Computed values

| Formula | Symmetry | Method | CIELAB lightness | Redness (a*) | b* coordinate in CIELAB colour space | Chroma (C*_ab) |
|---|---|---|---|---|---|---|
| AgAu2BaGa2 | P-3m1 | DFT (r2SCAN) | 79 | 5 | 5 | 7 |